At the r2SCAN meta-GGA level, Si2SeS3 in C2 (remark: doubtful: it includes the strain energy of another functional's geometry) shows a mixing energy relative to SiS2 and SiSe2 in the I-42d structure of 5.694 meV atom⁻¹.